Calculated properties

We ran r²SCAN on Pd3Pt4Zn2 (C2/m) and found that its mean Bader charge (Pd) is -0.10 e, its mean Bader charge (Pt) is -0.23 e and its mean Bader charge (Zn) is 0.61 e.
We ran r²SCAN on Zr2Ti3Ni2 (C2/m) and found that its mean Bader charge (Zr) is 1.06 e, its mean Bader charge (Ti) is 0.66 e and its mean Bader charge (Ni) is -2.05 e.
We ran r2SCAN+rVV10 on RbTlRhCl6 (P312) and found that its mean Bader charge (Rb) is 0.88 e, its mean Bader charge (Tl) is 0.98 e, its mean Bader charge (Rh) is 1.08 e and its mean Bader charge (Cl) is -0.49 e.
When Cr2RuRh (Cm) is calculated with r²SCAN, the mean Bader charge (Cr) is 0.69 e, the mean Bader charge (Ru) is -0.62 e and the mean Bader charge (Rh) is -0.76 e.
We ran r²SCAN on LaAg7Al5 (Imm2) and found that its mean Bader charge (La) is 1.48 e, its mean Bader charge (Ag) is -0.71 e and its mean Bader charge (Al) is 0.69 e.
When Ba6Ag2S (P21/c) is calculated with r²SCAN, the mean Bader charge (Ba) is 0.90 e, the mean Bader charge (Ag) is -1.82 e and the mean Bader charge (S) is -1.54 e.
We ran r2SCAN+U on CsFeF4 (P4/nmm) and found that its mean Bader charge (Cs) is 0.93 e, its mean Bader charge (Fe) is 2.15 e and its mean Bader charge (F) is -0.77 e.
We ran r²SCAN on Zr2FeCo (P4/mmm) and found that its mean Bader charge (Zr) is 1.30 e, its mean Bader charge (Fe) is -1.29 e and its mean Bader charge (Co) is -1.31 e.
We ran r²SCAN on Mn2Ni3Pt2 (C2/m) and found that its mean Bader charge (Mn) is 0.85 e, its mean Bader charge (Ni) is 0.05 e and its mean Bader charge (Pt) is -0.93 e.
We ran r²SCAN on TiCo3Zn2 (Cmmm) and found that its mean Bader charge (Ti) is 1.36 e, its mean Bader charge (Co) is -0.48 e and its mean Bader charge (Zn) is 0.04 e.
When PuFeC2 (P4/nmm) is calculated with r²SCAN, the mean Bader charge (Pu) is 1.62 e, the mean Bader charge (Fe) is 0.53 e and the mean Bader charge (C) is -1.07 e.
When Ni4CuAl5 (P4/mmm) is calculated with r²SCAN, the mean Bader charge (Ni) is -1.92 e, the mean Bader charge (Cu) is -1.38 e and the mean Bader charge (Al) is 1.82 e.